Calculated properties

| compound | symmetry | method | width of the clear window above the lowest plasmon [eV] | width of the hyperbolic range of photon energy [eV] | chroma C* | lightness L* | redness a* | yellowness b* |
|---|---|---|---|---|---|---|---|---|
| IrI₄F₂ | I4/mmm, No. 139 | r2SCAN meta-GGA | 1.05 | 1.73 | 2 | 72 | -1 | -2 |
| CaHf₂N₃ | P3̄m1, No. 164 | r²SCAN+rVV10 | 0.84 | 0.22 | 32 | 46 | 32 | 3 |
| LiMg3Au4Ge4 | P-43m | r2SCAN meta-GGA | 0.00 | 0.00 | 53 | 84 | -2 | 53 |
| LuHBr | P4/nmm, No. 129 | r²SCAN+rVV10 | 0.08 | 0.24 | 11 | 62 | -10 | 6 |